We ran r2SCAN, for its lowest face on Ga4SiO8 (C2/m) and found that its specific surface energy is 0.97 J m-2 and its surface IP is 8.23 eV.